Computed values

a free-standing (100) film of 6 cation layers cut from antipolar orthorhombic (Pbca) Hf0.5Zr0.5O2, indexed on a 10.0 × 5.2 × 5.1 Å cell, Hf and Zr in alternate planes, with 1 × (O replaced by NH) on each face per 27 Å² cell by r2SCAN+rVV10 (remark: not checked against measurements) -> effective co-ordination number of cation layer 1, counting inwards from each face and averaging the two 5.0, effective co-ordination number of cation layer 2, counting inwards from each face and averaging the two 6.0, effective co-ordination number of cation layer 3, counting inwards from each face and averaging the two 6.8
a free-standing (001) film of 8 cation layers cut from monoclinic (P21/c) HfO2, in-plane lattice relaxed, with areas as cut, bare by r2SCAN+rVV10 (remark: not checked against measurements) -> effective co-ordination number of cation layer 1, counting inwards from each face and averaging the two 4.9, effective co-ordination number of cation layer 2, counting inwards from each face and averaging the two 6.3, effective co-ordination number of cation layer 3, counting inwards from each face and averaging the two 6.5, effective co-ordination number of cation layer 4, counting inwards from each face and averaging the two 6.6
slab model of the antipolar orthorhombic Pbca ZrO$_{2}$ (100) surface (free-standing, 6 cation layers), bare slab, lateral cell dimensions optimized, areas based on the original cut, indices in the 10.1 × 5.3 × 5.1 Å basis by r2SCAN+rVV10 (remark: not checked against measurements) -> effective co-ordination number of cation layer 1, counting inwards from each face and averaging the two 5.4, effective co-ordination number of cation layer 2, counting inwards from each face and averaging the two 6.8, effective co-ordination number of cation layer 3, counting inwards from each face and averaging the two 6.9